DFT results

Calculations on an O atom (bonded to 1 In, 1 Ga and 1 Zn; 3.12 Å from the defect) at an O vacancy holding one H (charge -1; as H on metal; the missing O was bonded to 1 In and 2 Zn; nearest metals In at 1.7 Å, Zn at 1.8 Å, Zn at 1.9 Å, Zn at 2.5 Å and Zn at 3.2 Å) in low-density amorphous InGaZnO$_4$ (5.24 g/cm³) with r2SCAN meta-GGA (remark: not checked against measurements; a learned potential made the glass; metals trap two of the electrons, and in HSE06 such forms are almost never as stable as charge +1; without the cell's charged background, about 0.2 eV higher per unit of positive charge; with the core hole its sign may differ) yield an initial-state O 1s core-level binding energy shift relative to the O average in the defect-free film of -0.18 eV and an initial-state contribution to the O 1s binding energy shift, referenced to the same atom with no defect present of 0.06 eV.